DFT results

With DFT (r2SCAN), we obtain for Y$_{3}$Mg$_{2}$Au$_{3}$ (#193) a density of states at the Fermi level with spin-orbit coupling of 0.61 per eV per atom. With DFT (r2SCAN), we obtain for GdCoOsSi$_{2}$ (#119) a density of states at the Fermi level with spin-orbit coupling of 0.38 per eV per atom. Calculations on CuNiMnTe$_{3}$ (#11) with r2SCAN+rVV10 yield a density of states at the Fermi level with spin-orbit coupling of 0.44 per eV per atom. With DFT (r2SCAN), we obtain for Sr$_{3}$ZnSn$_{2}$ (#62) a density of states at the Fermi level with spin-orbit coupling of 0.37 per eV per atom. With DFT (r2SCAN), we obtain for Sc$_{2}$CoIr (#225) a density of states at the Fermi level with spin-orbit coupling of 0.28 per eV per atom and an E$_{coh}$ (SOC) of 5.51 eV/atom. With DFT (r2SCAN), we obtain for La$_{3}$Os (#62) a density of states at the Fermi level with spin-orbit coupling of 1.04 per eV per atom and an E$_{coh}$ (SOC) of 4.99 eV/atom. With DFT (r2SCAN), we obtain for HfTa$_{5}$Mo$_{4}$ (#123) a density of states at the Fermi level with spin-orbit coupling of 0.89 per eV per atom. Calculations on BaNi$_{2}$SbAs (#129) with DFT (r2SCAN) yield a density of states at the Fermi level with spin-orbit coupling of 0.67 per eV per atom. With DFT (r2SCAN), we obtain for FeSn$_{3}$ (#64) a density of states at the Fermi level with spin-orbit coupling of 0.41 per eV per atom. With DFT (r2SCAN), we obtain for Hf$_{2}$NiIr$_{3}$Si$_{4}$ (#115) a density of states at the Fermi level with spin-orbit coupling of 0.48 per eV per atom and an E$_{coh}$ (SOC) of 6.31 eV/atom. Calculations on La9Ru2Ir4 (P-3c1) with DFT (r2SCAN) yield a density of states at the Fermi level with spin-orbit coupling of 0.53 per eV per atom and an E$_{coh}$ (SOC) of 5.36 eV/atom. With DFT (r2SCAN), we obtain for La$_{2}$CuSn$_{3}$ (#8) a density of states at the Fermi level with spin-orbit coupling of 0.60 per eV per atom.